compound; symmetry; case; functional; remark; result
TiAl; P63/mmc; -; PBEsol+DMFT; -; "largest local d moment surviving at long times in the paramagnet 0.260 μB; maximum short-time (τ = 0) d-shell moment 1.670 μB; quasiparticle mass renormalisation 1.217"
BaNiSe3; P63/mmc; -; PBEsol+DMFT; -; "largest local d moment surviving at long times in the paramagnet 0.093 μB; maximum short-time (τ = 0) d-shell moment 0.992 μB; quasiparticle mass renormalisation 1.070"
AlB2N3; P63mc; -1% biaxial strain in the (0001) plane; DFT-r2SCAN; without LO-TO splitting; highest optical phonon frequency at Γ 1264 1/cm
CuPS₃; P4₂/mnm; ε_[001] = +3.6%, uniaxial; r2SCAN+D4; -; ε(0) 8.8
CaPdSn; P4/nmm; -; r2SCAN+rVV10; -; formation energy per atom -0.77 eV atom⁻¹
bcc SF6; Im-3m; at 4 GPa; DFT (LDA); without LO-TO splitting; highest optical phonon frequency at Γ 896 1/cm
Ta₄Pd; I4/mmm; -; DFT-HSE06; -; D(E) averaged from about 0.2 eV below to about 0.2 eV above EF 0.730 states/eV per atom
Sr3CaAu2Sb2; P-4m2; -; SOGGA; -; K0 46 GPa
YLuZnIn; I4/mmm; -; DFT-HSE06; -; K0 64 GPa
HfScB₄; P6/mmm; 1/1 superlattice; DFT-PBEsol; doubtful: two programs disagree under PBEsol; ρc (phonon-limited, 300 K) 7.581 micro-ohm cm
CdMn₂ZrO₆; R3; -; DFT-PBEsol; -; formation energy per atom -2.04 eV atom⁻¹
ScAuO₃; Cmmm; -; SCAN+rVV10; -; electron effective mass m* 3.28 m₀
Ir₅Tl; Cmmm; -; DFT-PBEsol; -; Debye temperature from elastic wave velocities 317.2 K
6H-zinc(II) sulfide; -; under 1.5 GPa pressure; DFT-r2SCAN; -; volumetric change -1.814 %
disilicon hexabromide; R-3; under 2 GPa pressure; DFT-r2SCAN; -; computed direct band gap 4.538 eV
Fe₂Ga₂S₅; P-3m1; -; DFT-r2SCAN; "not the ground state; doubtful: it includes the strain energy of another functional's geometry"; formation energy per atom -0.62 eV atom⁻¹
Mn₂CoAl; F-43m; ε_[001] = +1%, uniaxial; DFT-PBEsol; doubtful; cell volume per atom 11.3 A^3/atom
YPd₂Sn; Fm-3m; under 2.5 GPa pressure; SOGGA; -; "D(E) averaged from about 0.2 eV below to about 0.2 eV above EF 0.503 states/eV per atom; mean magnitude of the group velocity on the Fermi surface 5.043 10⁵ m/s"
HfNbPd₄; Pmmm; -; r2SCAN+SOC; -; computed bandgap 0.00 eV
hafnium(IV) chloride; I4₁/amd; -; DFT-PBEsol; -; "average high-frequency dielectric constant 4.792; n∞ (orientational average) 2.189; double refraction (ne − no) -0.156"
Pb₂ZnS₃; Cmcm; -; PET-MAD-S 1.6 (machine-learned potential); without LO-TO splitting; highest optical phonon frequency at Γ 323 1/cm
Ca3SnSe4; Cmmm; -; DFT (LDA); doubtful; electron effective mass m* 0.43 m₀
PbSi4C5; Imm2; -; DFT-PBEsol; -; K0 193 GPa
BAl₂PAs₂; Immm; -; DFT-PBEsol; without LO-TO splitting; highest optical phonon frequency at Γ 356 1/cm